rev-vdW-DF2//r2SCAN+rVV10 gives the reaction Ru(EtCp)(dmpd) → Ru(dmpd)* + EtCp* (Ru(EtCp)(dmpd) = (2,4-dimethylpentadienyl)(ethylcyclopentadienyl)ruthenium) on bare Mo(110) (1.12 nm² cell) (remark: not checked against measurements) a reaction energy with the products still adsorbed, referenced to the separated reactants of -3.90 eV.

optB88-vdW//rev-vdW-DF2 predicts that the loss of one H atom from adsorbed CH2CH to the Ru(10-15) surface, leaving CH2C* and H* (remark: not checked against measurements) has a ΔEr (each adsorbed species calculated separately) of -0.68 eV.

optB88-vdW//rev-vdW-DF2 gives C2H2* → 2 CH* on the Si-terminated TiSi(210) surface (b < c < a) (remark: not checked against measurements) a ΔEr (each adsorbed species calculated separately) of 0.38 eV.

r2SCAN+rVV10 predicts that the reaction N-H* + HfCl4 → N-HfCl3* + HCl at a full inhibitor layer of hexafluoroacetylacetone (enol) (bound by Hhfac + NH2* → C5HO2F6* + NH3; 1.7 per nm²), less one molecule per cell, on amorphous Si3N4 with 4.3 NH2 and 4.3 NH per nm² (1.16 nm² cell) (remark: not checked against measurements; its edge-sharing tetrahedra may be unusually reactive; one patch of a glass that a learned potential made; the slab has a lower form) has a ΔE_rxn (separated reactants → separated products) of -0.18 eV.

RPBE//rev-vdW-DF2 predicts that the loss of one Cl atom from adsorbed ZnCl2 to the Rh(111) surface, leaving ZnCl* and Cl*, at a zinc precoverage of 11.9 atoms per nm² (simulation cell of 1.01 nm² in the surface plane) (remark: this method puts whole depositions too far uphill; the surface itself rearranges; an adsorbed state may be short-lived; the layer rearranges into a higher form than its reference, and a lower one may exist) has a ΔEr (each adsorbed species calculated separately) of -0.14 eV.

r2SCAN+rVV10 predicts that the reaction HfCl4 → HfCl3* + Cl* at a full inhibitor layer of 2,2,6,6-tetramethyl-3,5-heptanedione (enol) (bound by Hthd + OH* → C11H19O2* + H2O; 1.7 per nm²) on amorphous HfO2 with 6.7 OH/nm² (lateral cell area: 1.19 nm²) (remark: not checked against measurements; in the adsorbed product the ligand only bridges to the surface; one patch of a glass that a learned potential made) has a reaction energy with the products still adsorbed, referenced to the separated reactants of -0.68 eV.

optB88-vdW//r2SCAN+rVV10 predicts that the reaction OH* + Hhfac → hfac* + H2O (Hhfac = hexafluoroacetylacetone (enol)) on methylated amorphous SiO2 with 2.8 × 10¹⁴ Si-CH3/cm² and 1.4 × 10¹⁴ OH/cm² (SiOCH model) (lateral cell area: 1.45 nm²) (remark: not checked against measurements; one patch of a glass that a learned potential made; the slab may have a lower form) has a reaction energy with the products still adsorbed, referenced to the separated reactants of -0.26 eV, a ΔE_rxn (separated reactants → separated products) of -0.03 eV and an E_des of the gaseous product of 0.23 eV.

r2SCAN+rVV10//rev-vdW-DF2 predicts that the dissociation step *Co(CH2CHCH2)(CO)2 → *Co(CO)2 + *CH2CHCH2 on the (110) facet of CoAl terminated by both Al and Co (remark: this method puts whole depositions too far uphill; the energy of spin polarization is rev-vdW-DF2's; the slab's lower magnetic state isn't used) has a ΔEr (each adsorbed species calculated separately) of -0.08 eV.

optB88-vdW//rev-vdW-DF2 predicts that the reaction Mo((CH3)3CN)(N(CH3)2)* → Mo(N(CH3)2)* + (CH3)3CN* on Si-terminated hexagonal MoSi2(10-11) (remark: this method puts whole depositions too far uphill) has a ΔEr (each adsorbed species calculated separately) of -0.46 eV.

rev-vdW-DF2 predicts that CHCHCHCHC* dissociation to CHCHCHC* + CH* on Si-terminated TiSi2 (C54) (111) (remark: not checked against measurements; the surface itself rearranges) has a ΔEr (each adsorbed species calculated separately) of 0.10 eV.

HSE06-D3(BJ)//r2SCAN+rVV10 gives the reaction PH2* → PH* + H* (decomposition of an adsorbed fragment; the group's H moves to a surface Si atom that is two bonds from its site, and its P atom bonds to a surface Ge atom that is two bonds from its site) at the two atoms of one dimer (Si-PH2 and Si-H) on otherwise clean Si0.5Ge0.5(001)-2×1, strained to the lattice of Si (−2.0%) (2.36 nm² cell) (remark: not checked against measurements; a state with two lone dangling bonds may have a lower, spin-polarized form; one random arrangement of the alloy; the reference surface relaxed to a lower form) a reaction energy (ΔE_rxn) of 0.24 eV.

RPBE//rev-vdW-DF2 predicts that the reaction of adsorbed TiF4 with adsorbed AlCl2 to give adsorbed AlCl2F and adsorbed TiF3 on Al-terminated γ-TiAl(110) (remark: this method puts whole depositions too far uphill; may include the slab's own magnetism) has a ΔEr (each adsorbed species calculated separately) of 0.41 eV.

HSE06-D3(BJ)//r2SCAN+rVV10 predicts that the reaction MoO2Cl2 → MoOCl2(H)* + O* (in which the surface's Si-Si bond parts, with what it took from the surface in brackets) on Si(100)-(2×1), with one OH and one H on each dimer, and every OH on the same side of the row (1.18 nm² cell) (remark: not checked against measurements; other bonds change too) has a reaction energy with the products still adsorbed, referenced to the separated reactants of -2.48 eV.

r2SCAN+rVV10 predicts that the reaction [C4H4N]* + Ru(tmm)(CO)3 → [C4H4N]Ru(tmm)(CO)2* + CO (Ru(tmm)(CO)3 = tricarbonyl(trimethylenemethane)ruthenium) at a full inhibitor layer of pyrrole (bound by pyrrole → C4H4N* + ½ H2; 3.9 per nm²), less one molecule per cell, on bare TiN(100) surface (lateral cell area: 1.78 nm²) (remark: not checked against measurements) has a reaction energy with the products still adsorbed, referenced to the separated reactants of 0.33 eV and a ΔE_rxn (separated reactants → separated products) of 0.02 eV.

r2SCAN on r2SCAN+rVV10 geometries gives the reaction Si-N + H2O → Si-OH + H-N of one molecule with one Si-N bond in amorphous SiBCN (hydrogen content 8 at.%, cell composition Si28B24N54C8H10) (one typical site with d(Si–N) = 1.74 Å, CN(attacked Si) = 4 N, CN(leaving N) = 1 B + 2 Si, angles at N = 116° and 121° to this bond) (remark: the same calculation in r2SCAN+rVV10 missed its lab check on reaction energies; the glass is a bond-switching model; other bonds change too; this glass's gap and easiest reactions may be those of defects; the attacked bond doesn't fully break) an energy of reaction from the separated gas molecule and glass, negative when energetically favored of 0.90 eV.

HSE06-D3(BJ)//r2SCAN+rVV10 gives the reaction Cl* + H* → HCl(g) (recombinative desorption) at neighbouring atoms of two dimers in one row (Si-Cl and Si-H) on otherwise clean Si(001)-2×1, with one As atom in the nearest like top site that isn't bonded to the site (2.36 nm² cell) (remark: not checked against measurements) an energy of reaction to the separated products of 2.75 eV.